Computed values

Formula	System	Functional	Remark	Saturation packing density, limited by available sites or by a loss of over 0.6 eV in energy gain relative to the first molecule [molecules per nm²]
clean Cu(111)	inhibitor layer of (dimethylamino)dimethyl(octyl)silane (bound by SiMe2(nOct)(NMe2) → SiC12H28N* + ½ H2), 1.48 nm² periodic slab model	rev-vdW-DF2//r2SCAN+rVV10	r2SCAN+rVV10 missed its lab check on layers' densities and losses	1.3